Simulation summary

| Formula | System | Method | Remark | Titanium segregation energy E_seg (zero at mid-film, negative = more stable) [eV per Ti] |
|---|---|---|---|---|
| Pca2_1 HfO₂ (010) slab in vacuum (6 cation layers) | polar axis c, 2×1 cell, bare, doped with 1 Ti for Hf per 53 Å² cell, dopants in the second cation layer at the face with the higher vacuum level before doping | r²SCAN+rVV10 | this method missed its lab check | -0.461 |
| Pca2_1 ZrO₂ (010) slab in vacuum (6 cation layers) | polarization ∥ c, clean 2 × 1 supercell (54 Å²), 1 Ti in place of Zr, outermost cation layer | PBEsol on r²SCAN+rVV10 geometries | the same calculation in r2SCAN+rVV10 missed its lab check | -0.559 |